We ran r2SCAN on Mn8Co13Sb8 in #160 and found that its modulus of rigidity is 82 GPa and its Young modulus is 211 GPa.

When Pd2In3 in P-3m1 is calculated with r2SCAN, the volume is 20.0 A^3/atom.